amorphous oxide with a metal composition of In:Ga:Zn = 4:2:3, Ga atom (bonded to 6 O; to 5 O without the defect; 2.50 Å from the defect) at interstitial H (charge +1; as a hydroxyl; nearest metals Ga at 2.5 Å, In at 2.5 Å, In at 2.6 Å, Ga at 2.7 Å and In at 2.8 Å) by LAK on r2SCAN geometries (remark: such values missed their lab check; a learned potential made the glass) -> nuclear quadrupole coupling constant C_Q of ⁷¹Ga 13.2 MHz
bare W(110) following oxygen adsorption, 1.2 × 10¹⁴ cm⁻² O added, 0.85 nm² cell by r2SCAN+rVV10 (remark: from a provisional projection) -> average O–W ICOHP of added O bonded to 3 W -4.21 eV, mean ICOBI per O–W bond, added O with 3 W neighbours 0.52
a single Cu adatom on two layers of pseudomorphic Pt on Ir(111) by RPBE (remark: the same calculation in r2SCAN+rVV10 missed its lab check on metal adatoms; the added element's arrangement is assumed) -> adatom binding energy relative to the free atom (negative = bound) -2.647 eV
the reaction Ni(PF3)4* → Ni(PF3)3* + PF3* on Ni-terminated δ-Ni2Si(100) (axes b < a < c) by harmonic transition-state theory on rev-vdW-DF2 (remark: this method missed its lab check on barriers; the barrier may be too low, as DFT didn't follow the whole path; no saddle, as the path falls straight to the products; a reactant or product has no intact minimum) -> log10 of the rate constant of the forward reaction in s⁻¹ at 200 °C 11.7, log10 of the rate constant of the forward reaction in s⁻¹ at 300 °C 11.6, log10 of the rate constant of the forward reaction in s⁻¹ at 400 °C 11.5, base-10 logarithm of the reactive sticking coefficient at 300 °C -1.7
[InCl2(H2O)4]+ + Cl- = [InCl3(H2O)3] + H2O (aqueous) by ωB97M-V/SMD//B3LYP-D4 with no outer waters (remark: this method missed its lab check; the method's mean absolute error on like measurements is 8.1 log units) -> log10 of the association constant at 25 °C 9.3, standard reaction free energy ΔG° at 25 °C -53.1 kJ mol⁻¹
zinc-blende boron monophosphide, F interstitial defect, charge +1, no free-carrier scattering by r2SCAN + T-matrix and Boltzmann transport (remark: this method missed its lab check on dopants that give free carriers; rough, as an atom is too loosely held to be harmonic; its structure depends on the supercell's size) -> defect concentration for a 10% reduction in lattice thermal conductivity at 300 K 5.8e+18 cm^-3, defect concentration for a 50% reduction in lattice thermal conductivity at 300 K 1.1e+20 cm^-3
free-standing (110) slab of monoclinic (P21/c) HfO2 with 8 cation layers, with 1 H2O taken up on each face per 38 Å² cell by LDA on r2SCAN+rVV10 geometries (remark: the same calculation in r2SCAN+rVV10 missed its lab check) -> surface energy γ (mean of both faces, relative to the crystal and free H2O at 0 K) 0.76 J/m^2, energy of adsorption on the initially bare film, per H2O (negative when energetically favoured) -2.268 eV
perovskite phase of SrTiO3, (001) film at 0% biaxial strain, space group P1, pseudocubic axes a ≤ b by LDA (remark: not checked against measurements; functionals disagree on how polar it is; the cell is polar, so this may be a frozen ferroelectric's response; its symmetry isn't settled; omits the quantum motion that keeps real SrTiO3 non-polar) -> ionic polarization calculated from formal charges 2.3 μC/cm²